Computed values

| crystal | symmetry | system | theory | result |
|---|---|---|---|---|
| tetragonal Mg2GeSiN4 | #121 | - | DFT-HSE06 | calculated minimum direct band gap 3.98 eV; density 3.88 g/cm3; formation energy with respect to competing phases 123 meV per atom |
| monoclinic LiBiBr4 | #13 | - | DFT-r2SCAN | density 4.87 g/cm3; formation energy with respect to competing phases 28 meV per atom; cohesive energy per atom 2.64 eV atom⁻¹ |
| orthorhombic LiHg2AlTe4 | #31 | V_{Hg}⁰ defect | r²SCAN+rVV10 | net magnetic moment of the vacancy supercell relative to the pristine supercell 0.00 μB |
| orthorhombic Dy4Ni3Ga | #25 | - | DFT-r2SCAN | heat of formation -0.48 eV atom⁻¹ |